Simulation summary

CaPuCl$_{6}$ (space group R$\bar{3}$, no. 148) was studied in HSE06, where its computed minimum vertical gap between the valence and conduction bands equals 2.81 eV.